Simulation summary

PET-OMAD-S (machine-learned potential) gives GaAl3PSb3 (Pm) a shear modulus (Hill average) of 28.60 GPa, a Young's modulus (Hill average) of 73.33 GPa, a highest zone-centre vibration of the computed cell of 380.4 cm⁻¹, a Poisson's ratio (Hill average) of 0.282, a Vickers hardness (empirical estimate) of 4.319 GPa and a longitudinal speed of sound in a polycrystal of 4.690 km/s.

PBEsol gives InGaTe2 (R-3m) a lattice constant a of 4.209 Å, a lattice constant c of 20.83 Å, a density of 6.855 g/cm³, a mean distance to the nearest neighbour of 2.963 Å and a shortest distance between two atoms of 2.938 Å.

PET-OMat-S (machine-learned potential) predicts that a neutral W vacancy in WVS2Se2 (P3m1) (24-atom cell, from the pure elements) (remark: doubtful: it includes the strain energy of another functional's geometry) has a formation energy of 4.87 eV.

PBEsol predicts that the (11-20) surface of InAl2P3 (P3m1) (4.0 Å film) has a calculated smallest direct gap of 2.169 eV.